According to harmonic transition-state theory on optB88-vdW//rev-vdW-DF2, the reaction Ni(CH3NC(CH2)NCH3)(Me-amd)* → Ni(Me-amd)* + CH3NC(CH2)NCH3* on Si-terminated NiSi2(111) (Me-amd: N,N'-dimethylacetamidinate) (remark: the same calculation in rev-vdW-DF2 missed its lab check on barriers) has a log10 k_f(200 °C) in s⁻¹ of 10.1, a log10 k_f(300 °C) in s⁻¹ of 10.5, a log10 k_f(400 °C) in s⁻¹ of 10.7 and a base-10 logarithm of the per-site reverse rate constant in s⁻¹ at 300 °C and unit coverages of 2.8.
According to harmonic transition-state theory on rev-vdW-DF2, AlH2(acac)(a) → AlH2(a) + acac(a) on molybdenum(110) (acac: acetylacetonate) (remark: this method missed its lab check on barriers; DFT didn't follow the whole path) has a log10 k_f(200 °C) in s⁻¹ of 9.5, a log10 k_f(300 °C) in s⁻¹ of 10.2, a log10 k_f(400 °C) in s⁻¹ of 10.6, a base-10 logarithm of the per-site reverse rate constant in s⁻¹ at 300 °C and unit coverages of 10.4 and a common logarithm of the reaction probability per molecule striking the surface from the gas at 300 °C of 0.0.
According to harmonic transition-state theory on optB88-vdW//rev-vdW-DF2, the surface reaction Ru(C2H5)Cl(CO)3_ads + H_ads → RuCl(CO)3_ads + C2H6_ads on Al-terminated RuAl(100) (remark: the same calculation in rev-vdW-DF2 missed its lab check on barriers; a much lower path may exist) has a log10 of the forward rate constant in s⁻¹ at 200 °C, per site at unit coverages of -5.0, a log10 of the forward rate constant in s⁻¹ at 300 °C, per site at unit coverages of -1.9, a log10 of the forward rate constant in s⁻¹ at 400 °C, per site at unit coverages of 0.2 and a base-10 logarithm of the per-site reverse rate constant in s⁻¹ at 300 °C and unit coverages of -9.4.
According to harmonic transition-state theory on optB88-vdW//rev-vdW-DF2, the CCHCHC(CH)CHC* fragmentation step giving CCHCHCCHC* + CH* on an Ru(0001) slab (remark: the same calculation in rev-vdW-DF2 missed its lab check on barriers) has a log10 k_f(200 °C) in s⁻¹ of 8.0, a log10 k_f(300 °C) in s⁻¹ of 8.9, a log10 k_f(400 °C) in s⁻¹ of 9.6 and a base-10 logarithm of the per-site reverse rate constant in s⁻¹ at 300 °C and unit coverages of 4.1.
At the harmonic transition-state theory on optB88-vdW//rev-vdW-DF2 level, bond scission in SiH2Cl2* yielding SiH2Cl* + Cl* on Si-terminated CoSi2(111) after adsorption of an additional 16.1 Si atoms nm⁻² (1.12 nm² cell) (remark: the same calculation in rev-vdW-DF2 missed its lab check on clean surfaces' barriers) shows a log10 k_f(200 °C) in s⁻¹ of 4.7, a log10 k_f(300 °C) in s⁻¹ of 6.0, a log10 k_f(400 °C) in s⁻¹ of 6.9, a base-10 logarithm of the per-site reverse rate constant in s⁻¹ at 300 °C and unit coverages of -1.2 and a common logarithm of the reaction probability per molecule striking the surface from the gas at 300 °C of -6.4.
At the harmonic transition-state theory on rev-vdW-DF2 level, the reaction Me-amd* + NH3* → HMe-amd* + NH2* on Ir(111) (HMe-amd: N,N'-dimethylacetamidine, Me-amd: N,N'-dimethylacetamidinate) (remark: this method missed its lab check on barriers) shows a log10 of the forward rate constant in s⁻¹ at 200 °C, per site at unit coverages of 3.0, a log10 of the forward rate constant in s⁻¹ at 300 °C, per site at unit coverages of 4.3, a log10 of the forward rate constant in s⁻¹ at 400 °C, per site at unit coverages of 5.2 and a base-10 logarithm of the per-site reverse rate constant in s⁻¹ at 300 °C and unit coverages of 10.7.
At the harmonic transition-state theory on rev-vdW-DF2 level, the reaction Ir(CH2CHCH2)* → Ir* + CH2CHCH2* on Al/Ir-terminated IrAl(110) (remark: this method missed its lab check on barriers; DFT didn't follow the whole path) shows a log10 k_f(200 °C) in s⁻¹ of -2.5, a log10 k_f(300 °C) in s⁻¹ of 0.1, a log10 k_f(400 °C) in s⁻¹ of 2.0 and a base-10 logarithm of the per-site reverse rate constant in s⁻¹ at 300 °C and unit coverages of 5.3.
At the harmonic transition-state theory on r2SCAN+rVV10//rev-vdW-DF2 level, Ta(CH3)2* dissociation into Ta(CH3)* + CH3* on the nitrogen-terminated (10-11) surface of ε-TaN (remark: the same calculation in rev-vdW-DF2 missed its lab check on barriers) shows a log10 k_f(200 °C) in s⁻¹ of 6.5, a log10 k_f(300 °C) in s⁻¹ of 7.7, a log10 k_f(400 °C) in s⁻¹ of 8.6 and a base-10 logarithm of the per-site reverse rate constant in s⁻¹ at 300 °C and unit coverages of 7.3.
At the harmonic transition-state theory on r2SCAN+rVV10//rev-vdW-DF2 level, the elementary step AlClF* → AlF* + Cl* on the Al-terminated (110) surface of γ-TiAl (remark: the same calculation in rev-vdW-DF2 missed its lab check on barriers; the slab's lower magnetic state isn't used) shows a log10 k_f(200 °C) in s⁻¹ of 7.1, a log10 k_f(300 °C) in s⁻¹ of 8.2, a log10 k_f(400 °C) in s⁻¹ of 8.9 and a base-10 logarithm of the per-site reverse rate constant in s⁻¹ at 300 °C and unit coverages of 11.7.
According to harmonic transition-state theory on r2SCAN+rVV10//rev-vdW-DF2, the loss of one O atom from adsorbed OCHNCHO to the Cu(111) surface, leaving CHNCHO* and O* (remark: the same calculation in rev-vdW-DF2 missed its lab check on barriers) has a log10 k_f(200 °C) in s⁻¹ of -10.5, a log10 k_f(300 °C) in s⁻¹ of -6.4, a log10 k_f(400 °C) in s⁻¹ of -3.5 and a base-10 logarithm of the per-site reverse rate constant in s⁻¹ at 300 °C and unit coverages of 7.8.
At the harmonic transition-state theory on optB88-vdW//rev-vdW-DF2 level, *CCCC → *CCC + *C on δ-Ni2Si(100) (Ni-terminated, cell axes b < a < c) (remark: the same calculation in rev-vdW-DF2 missed its lab check on barriers) shows a log10 k_f(200 °C) in s⁻¹ of -8.8, a log10 k_f(300 °C) in s⁻¹ of -5.0, a log10 k_f(400 °C) in s⁻¹ of -2.4 and a base-10 logarithm of the per-site reverse rate constant in s⁻¹ at 300 °C and unit coverages of 3.4.
At the harmonic transition-state theory on optB88-vdW//rev-vdW-DF2 level, CH3OH_ad → CH2OH_ad + H_ad on TiSi2(021) (C49 phase, Si termination, axes b > c > a) (remark: the same calculation in rev-vdW-DF2 missed its lab check on barriers) shows a log10 k_f(200 °C) in s⁻¹ of -1.1, a log10 k_f(300 °C) in s⁻¹ of 1.1, a log10 k_f(400 °C) in s⁻¹ of 2.6, a base-10 logarithm of the per-site reverse rate constant in s⁻¹ at 300 °C and unit coverages of -3.3 and a common logarithm of the reaction probability per molecule striking the surface from the gas at 300 °C of -10.7.
At the harmonic transition-state theory on rev-vdW-DF2 level, c-[CCH(O)CHCHCHCH2]* + O* → c-[CCH(O)CHCHCHCH]* + OH* on Rh(211) (remark: this method missed its lab check on barriers) shows a log10 of the forward rate constant in s⁻¹ at 200 °C, per site at unit coverages of -0.2, a log10 of the forward rate constant in s⁻¹ at 300 °C, per site at unit coverages of 2.1, a log10 of the forward rate constant in s⁻¹ at 400 °C, per site at unit coverages of 3.7 and a base-10 logarithm of the per-site reverse rate constant in s⁻¹ at 300 °C and unit coverages of -2.0.
According to harmonic transition-state theory on rev-vdW-DF2, dissociation of adsorbed C2H2 into CHC* and H* on Si-terminated Mo3Si(110) (remark: this method missed its lab check on barriers) has a log10 k_f(200 °C) in s⁻¹ of 5.9, a log10 k_f(300 °C) in s⁻¹ of 7.2, a log10 k_f(400 °C) in s⁻¹ of 8.1, a base-10 logarithm of the per-site reverse rate constant in s⁻¹ at 300 °C and unit coverages of 11.1 and a common logarithm of the reaction probability per molecule striking the surface from the gas at 300 °C of 0.0.
At the harmonic transition-state theory on rev-vdW-DF2 level, CH3CCH2N(CH3)CH3* → N(CH3)2* + CH3CCH2* on Ni/Si-terminated NiSi(111) (remark: this method missed its lab check on barriers) shows a log10 k_f(200 °C) in s⁻¹ of 4.4, a log10 k_f(300 °C) in s⁻¹ of 6.2, a log10 k_f(400 °C) in s⁻¹ of 7.4 and a base-10 logarithm of the per-site reverse rate constant in s⁻¹ at 300 °C and unit coverages of -5.1.
At the harmonic transition-state theory on rev-vdW-DF2 level, the reaction RhCl(PF3)2* + Al* → Rh(PF3)2* + AlCl* on Al/Rh-terminated RhAl(110) (remark: this method missed its lab check on barriers) shows a log10 of the forward rate constant in s⁻¹ at 200 °C, per site at unit coverages of 11.2, a log10 of the forward rate constant in s⁻¹ at 300 °C, per site at unit coverages of 11.4, a log10 of the forward rate constant in s⁻¹ at 400 °C, per site at unit coverages of 11.7 and a base-10 logarithm of the per-site reverse rate constant in s⁻¹ at 300 °C and unit coverages of -3.1.